crystal  system  functional  remark  result
amorphous Al2O3 with 7.2 OH per nm²  reaction MoCl5 → MoCl4* + Cl* at a full inhibitor layer of butyl(dimethylamino)dimethylsilane (bound by SiMe2(nBu)(NMe2) + H* → SiC6H15* + C2H7N; 2.7 per nm²), less one molecule per cell,, 1.11 nm² cell  HSE06-D3(BJ)//r²SCAN+rVV10  not checked against measurements; an unconfirmed saddle; one patch of a glass that a learned potential made; the reference layer relaxed to a lower form; the slab has a lower form  ΔE‡ relative to the separated reactants -0.19 eV; barrier height measured from the adsorbed state 1.13 eV; ΔE‡ shift of the TS level by the inhibitor (inhibited − uninhibited, best site on each) 1.77 eV
isolated Ag⁰–Cd⁰ atom pair  lowest state found, impact parameter b = 0, vs. E_cm  scalar-relativistic r²SCAN  not checked against measurements  classical turning point at 1000 eV 0.709 Å; classical turning point at 3000 eV 0.512 Å